* splitting of SiHOH* into co-products OH* and SiH* on the (10-11) face of ruthenium: harmonic transition-state theory on optB88-vdW//rev-vdW-DF2 (remark: the same calculation in rev-vdW-DF2 missed its lab check on barriers) log10 of the forward rate constant in s⁻¹ (200 °C) 4.5, log10 of the forward rate constant in s⁻¹ (300 °C) 5.9, log10 of the forward rate constant in s⁻¹ (400 °C) 6.8, log10 of the backward rate constant in s⁻¹ (300 °C, per site at unit coverages) 5.8
* the reaction N2H4* → NH2NH* + H* on Mo(110) precovered with 3.6 Br per nm², 1.12 nm² cell: harmonic transition-state theory on rev-vdW-DF2 (remark: this method missed its lab check on clean surfaces' barriers) log10 of the forward rate constant in s⁻¹ (200 °C) 8.6, log10 of the forward rate constant in s⁻¹ (300 °C) 9.4, log10 of the forward rate constant in s⁻¹ (400 °C) 9.9, log10 of the backward rate constant in s⁻¹ (300 °C, per site at unit coverages) -0.3